Calculated properties

At the r2SCAN+rVV10 and r2SCAN level, CdSbP (C2) (remark: signs depend on the cell's orientation) shows a piezoelectric charge coefficient d34 of 2.0 pC/N.